r²SCAN predicts that the Y-Ni-Al compound YNi₂Al₂ (P4/nmm) has an Y-4d N(EF) per eV per Y atom of 0.94, a Ni-3d N(EF) per eV per Ni atom of 0.65 and an Al-3p N(EF) per eV per Al atom of 0.54.
r²SCAN gives RhGe₄P₄ (P1) a Rh-4d N(EF) per eV per Rh atom of 0.72, a Ge-4s N(EF) per eV per Ge atom of 0.13, a Ge-4p N(EF) per eV per Ge atom of 0.15 and a P-3p N(EF) per eV per P atom of 0.18.
r²SCAN predicts that SrNi₆Si₄ (strontium nickel silicide) (P6̄m2) has a Sr-4d N(EF) per eV per Sr atom of 0.42, a Ni-3d N(EF) per eV per Ni atom of 0.47 and a Si-3p N(EF) per eV per Si atom of 0.28.
r²SCAN predicts that Pd₈Pt₂Ge (palladium platinum germanide) (C2/m) has a Pd-4d N(EF) per eV per Pd atom of 1.08, a Pt-5d N(EF) per eV per Pt atom of 1.56, a Ge-4s N(EF) per eV per Ge atom of 0.11 and a Ge-4p N(EF) per eV per Ge atom of 0.22.
r²SCAN predicts that the Sc-Zr compound Sc₅Zr₃ (Pmn2₁) has a Sc-3d N(EF) per eV per Sc atom of 1.03 and a Zr-4d N(EF) per eV per Zr atom of 1.12.
r²SCAN+rVV10 gives BaPtAs (P-6m2) a Ba-5d N(EF) per eV per Ba atom of 0.29, a Pt-5d N(EF) per eV per Pt atom of 0.55, an As-4s N(EF) per eV per As atom of 0.030 and an As-4p N(EF) per eV per As atom of 0.69.
r²SCAN+rVV10 gives YScC (yttrium scandium carbide) (C2/m) an Y-4d N(EF) per eV per Y atom of 0.65, a Sc-3d N(EF) per eV per Sc atom of 0.50 and a C-2p N(EF) per eV per C atom of 0.053.
r²SCAN gives α-ThSi2-type LaGe₂ (I4₁/amd) a La-5d N(EF) per eV per La atom of 0.42, a La-4f N(EF) per eV per La atom of 0.12, a Ge-4s N(EF) per eV per Ge atom of 0.073 and a Ge-4p N(EF) per eV per Ge atom of 0.22.
r²SCAN gives the Y-Ni-Al compound Y₃Ni₃Al₈ (C2/m) an Y-4d N(EF) per eV per Y atom of 0.61, a Ni-3d N(EF) per eV per Ni atom of 0.40 and an Al-3p N(EF) per eV per Al atom of 0.25.
r²SCAN predicts that the Ti-Ni-Pd compound Ti₅NiPd₄ (P4/mmm) has a Ti-3d N(EF) per eV per Ti atom of 1.23, a Ni-3d N(EF) per eV per Ni atom of 0.67 and a Pd-4d N(EF) per eV per Pd atom of 0.23.
r²SCAN gives Ba₁₄Au₆N₃ (barium gold nitride) (P3m1) a Ba-5d N(EF) per eV per Ba atom of 0.60, an Au-5d N(EF) per eV per Au atom of 0.022 and a N-2p N(EF) per eV per N atom of 0.12.
r²SCAN gives Ag₂Sb (silver antimonide) (C2/m) an Ag-4d N(EF) per eV per Ag atom of 0.057, a Sb-5s N(EF) per eV per Sb atom of 0.039 and a Sb-5p N(EF) per eV per Sb atom of 0.63.
r²SCAN predicts that the Ti-Pt-Al compound Ti₁₂PtAl₃ (P4/mmm) has a Ti-3d N(EF) per eV per Ti atom of 1.18, a Pt-5d N(EF) per eV per Pt atom of 0.25 and an Al-3p N(EF) per eV per Al atom of 0.12.
r²SCAN gives V₃P (vanadium phosphide) (P4₂/n) a V-3d N(EF) per eV per V atom of 0.78 and a P-3p N(EF) per eV per P atom of 0.053.
r²SCAN predicts that the Mn-Ni-Pd compound MnNiPd₁₄ (P4/mmm) has a Mn-3d N(EF) per eV per Mn atom of 0.10, a Ni-3d N(EF) per eV per Ni atom of 1.84 and a Pd-4d N(EF) per eV per Pd atom of 0.97.
r²SCAN predicts that the Mo-Pd-Ag compound MoPd₂Ag (P4/mmm) has a Mo-4d N(EF) per eV per Mo atom of 1.12, a Pd-4d N(EF) per eV per Pd atom of 0.29 and an Ag-4d N(EF) per eV per Ag atom of 0.065.